{"formula": "β-Si₃N₄(0001) (F: 6.0 nm⁻², NH: 6.0 nm⁻²) plus 0.7 adsorbed HF per nm²", "case": "cell area 1.50 nm²", "xc": "r²SCAN+rVV10", "remark": "from a provisional projection", "mean F-H ICOHP for added fluorine bonded to 1 H [eV]": -9.50, "mean F-H bond order (ICOBI) for added F bonded to 1 H": 0.67}